{"compound": "ZrO2", "space_group": "Pca21", "system": "interstitial F", "method": "r2SCAN", "fluorine Bader net charge at a total defect charge of -1 [e]": -0.79}
{"compound": "3R-MoS2", "space_group": "R3m, No. 160", "system": "fluorine at the sulfur position, 3a site, CN = 3 (Mo), d_avg = 2.40 Å", "method": "r²SCAN+rVV10", "remark": "this charge state isn't settled", "fluorine Bader net charge at a total defect charge of -1 [e]": -0.73}